ZrTaW2C4(001) [P2_1/m, no. 11], slab thickness = 9.0 Å / r2SCAN+SOC (remark: doubtful: it includes the strain energy of another functional's geometry) / surface energy γ 1.47 J m-2
InGeTe [R-3m], sheet, 1 layer / HSE06+D3(BJ) / computed band gap Eg 0.77 eV